Crystal & Symmetry & Method & Remark & Result \\
\hline
orthorhombic CaBr2 (110) covered by face-centered cubic Ag (111) & - & r²SCAN+rVV10 with HSE06 band edges & this method failed a lab check: a barrier's change between two metals on one substrate & φBn 2.16 eV; φBp 3.73 eV \\
BaPuO3 & Pm-3m & DFT-r2SCAN & - & largest site-resolved magnetic moment 3.60 Bohr magnetons; saturation magnetisation μ_0M_s 0.00 T; magnetic energy difference ΔE = E_other − EFM (lowest-energy other order) -39 meV per magnetic atom \\
tetragonal Hf3Te2 (001) deposited on body-centered cubic Mo (110) & - & r²SCAN+rVV10 & - & work of separation W_sep 1.78 J/m^2; d_min (film–substrate) 2.71 angstrom; work function difference (Hf3Te2 minus Mo) -0.551 eV \\
interface of Ga0.8125In0.1875Sb with Al0.75In0.25Sb on a (001) InAs substrate & - & HSE06 with spin–orbit coupling & - & ΔEc (Al0.75In0.25Sb relative to Ga0.8125In0.1875Sb) 0.480 eV; ΔEv (Ga0.8125In0.1875Sb relative to Al0.75In0.25Sb) 0.307 eV; calculated band gap of Ga0.8125In0.1875Sb 0.439 eV; calculated band gap of Al0.75In0.25Sb 1.23 eV \\
Tc in Al at 600 K & - & DFT-r2SCAN & - & volume misfit of the solute atom -6.05 Å^3 \\
Fm-3m LiI(110) on I-42d CuGaS2(110) & - & r²SCAN+rVV10 with HSE06 band edges & - & ΔEv (LiI relative to CuGaS2) -1.29 eV; ΔEc (LiI relative to CuGaS2) 1.49 eV \\
Pm-3m Sc3InN(100) on I-42m Cu2CdSnTe4(001) & - & r²SCAN+rVV10 & this method failed a lab check: work of separation & work of separation W_sep 2.51 J/m^2 \\
rhombohedral Y6WO12 (10-11)/trigonal AlPO4 (0001) heterojunction & - & r²SCAN+rVV10 with HSE06 band edges & - & ΔEv (Y6WO12 relative to AlPO4) 1.62 eV; ΔEc (Y6WO12 relative to AlPO4) -1.80 eV \\
orthorhombic InS (010)/cubic MgTe2 (110) heterojunction & - & r²SCAN+rVV10 with HSE06 band edges & - & ΔEv (InS relative to MgTe2) -0.551 eV; ΔEc (InS relative to MgTe2) -0.405 eV \\
orthorhombic perovskite CaMnO3 (010) deposited on monoclinic AlGa3N4 (010) [wurtzite (11-20)] & - & r²SCAN+rVV10 & - & work of separation W_sep 3.35 J/m^2; d_min (film–substrate) 1.89 angstrom; interface dipole potential 0.922 eV \\
cubic pyrochlore Ca2Ta2O7 (110) deposited on pyrochlore-type La2Zr2O7 (110) & - & r²SCAN+rVV10 & - & work of separation W_sep 3.06 J/m^2; d_min (film–substrate) 1.97 angstrom; interface dipole potential 1.32 eV \\
L12 ScRh3 (100) deposited on cubic HoTl (100), fit 4 & - & r²SCAN+rVV10 & - & work of separation W_sep 4.87 J/m^2; d_min (film–substrate) 2.75 angstrom; work function difference (ScRh3 minus HoTl) 1.52 eV \\
Nb4O5 & Cmmm & DFT-r2SCAN & - & bulk modulus B0 229 GPa \\
Fm-3m Cu(100) on P63/m Nb3Te4(10-10) & - & r²SCAN+rVV10 & - & work of separation W_sep 1.61 J/m^2; d_min (film–substrate) 2.59 angstrom; work function difference (Cu minus Nb3Te4) 0.929 eV \\
F-43m BP(110) on I-42d CuInSe2(110) & - & r²SCAN+rVV10 with HSE06 band edges & - & ΔEv (BP relative to CuInSe2) -0.483 eV; ΔEc (BP relative to CuInSe2) 0.725 eV \\
Zr3Ga5 & Cmcm, #63 & DFT-r2SCAN & - & net magnetic moment μ 0.00 μ_B/atom \\
La2O & Fd-3m & DFT-r2SCAN & - & average volume per atom 25.8 Å^3/atom \\
amorphous Ti0.9Al0.1O1.42N0.35 in contact with GaN & - & dielectric-dependent PBE0 & a learned potential made the glass & calculated insulator bandgap Eg 3.60 eV \\
fcc Cu (111) deposited on trigonal Er2O2Se (0001) & - & r²SCAN+rVV10 & - & d_min (film–substrate) 2.11 angstrom; interface dipole potential 1.38 eV \\
cubic InSb (110) deposited on cubic CdF2 (110) & - & r²SCAN+rVV10 & - & work of separation W_sep 0.720 J/m^2; d_min (film–substrate) 2.12 angstrom; interface dipole potential 0.615 eV \\
cubic LaPb3 (100) deposited on cubic C (100) & - & r²SCAN+rVV10 & this method failed a lab check: work of separation & work of separation W_sep 2.49 J/m^2 \\
orthorhombic GdScO3 (001)/orthorhombic SrSnO3 (001) heterojunction & - & r²SCAN+rVV10 with HSE06 band edges & 4f levels left out & ΔEv (GdScO3 relative to SrSnO3) 0.596 eV; ΔEc (GdScO3 relative to SrSnO3) 3.31 eV \\
tetragonal Zr5Te4 (110) deposited on cubic YIr2 (100), fit 2 & - & r²SCAN+rVV10 & - & work of separation W_sep 2.10 J/m^2; d_min (film–substrate) 2.47 angstrom; work function difference (Zr5Te4 minus YIr2) -1.24 eV \\
hexagonal K3Sb (10-10) deposited on tetragonal CuGaSe2 (101) & - & r²SCAN+rVV10 & - & work of separation W_sep 0.677 J/m^2; d_min (film–substrate) 2.60 angstrom; interface dipole potential -2.06 eV \\
α-Al (110) deposited on D8m V5Si3 (110) & - & r²SCAN+rVV10 & - & work of separation W_sep 3.21 J/m^2; d_min (film–substrate) 2.45 angstrom; work function difference (Al minus V5Si3) 0.113 eV \\
trigonal CaCd2Sb2 (0001)/rhombohedral GeSb2Te4 (0001) heterojunction & - & r²SCAN+rVV10 with HSE06 band edges & - & ΔEv (CaCd2Sb2 relative to GeSb2Te4) 0.510 eV; ΔEc (CaCd2Sb2 relative to GeSb2Te4) 0.862 eV \\
cubic LaPd3 (100) deposited on hexagonal AuSn (10-10), fit 2 & - & r²SCAN+rVV10 & - & work of separation W_sep 2.72 J/m^2; d_min (film–substrate) 2.46 angstrom; work function difference (LaPd3 minus AuSn) 0.501 eV \\
monoclinic HfTe3 (001) deposited on TiSi2 (021) (Cmcm) & - & r²SCAN+rVV10 & - & work of separation W_sep 0.520 J/m^2; d_min (film–substrate) 2.69 angstrom; work function difference (HfTe3 minus TiSi2) 0.167 eV \\
ZrTa3C4 & Pm-3m, #221 & DFT-r2SCAN & - & bulk modulus B0 311 GPa \\
trigonal CaZn2As2 (0001)/hexagonal MoTe2 (0001) heterojunction & - & r²SCAN+rVV10 with HSE06 band edges & - & ΔEv (CaZn2As2 relative to MoTe2) 0.898 eV; ΔEc (CaZn2As2 relative to MoTe2) 0.903 eV \\
cubic Sr3SnO (100) deposited on triclinic HfZrO4 (001) [baddeleyite (001)] & - & r²SCAN+rVV10 & this method failed a lab check: work of separation & work of separation W_sep 2.05 J/m^2 \\
cubic V3Sb (110) deposited on monoclinic As2Se3 (010) & - & r²SCAN+rVV10 & - & d_min (film–substrate) 2.37 angstrom; interface dipole potential -1.26 eV \\